{"compound": "low-density a-InGaZnO₄ model with ρ = 4.75 g·cm⁻³", "system": "O atom (neighbours Ga at 1.88 Å (which has 4 O), In at 2.07 Å (5 O), Ga at 2.14 Å (5 O), In at 2.42 Å (4 O); 3.25 Å from the defect) at an O vacancy (charge +1; the missing O was bonded to 1 In, 1 Ga and 1 Zn; nearest metals Zn at 1.9 Å, In at 2.1 Å, Ga at 2.1 Å, Ga at 3.1 Å and Zn at 3.7 Å)", "method": "LAK on r2SCAN geometries", "remark": "not checked against measurements; a learned potential made the glass; this form is never the stable one in HSE06", "isotropic component of the ¹⁷O hyperfine tensor [MHz]": -41.2, "smallest-magnitude principal value of the ¹⁷O hyperfine tensor [MHz]": -33.6, "intermediate-magnitude ¹⁷O A-tensor principal component [MHz]": -33.8, "largest-magnitude principal value of the ¹⁷O hyperfine tensor [MHz]": -56.1}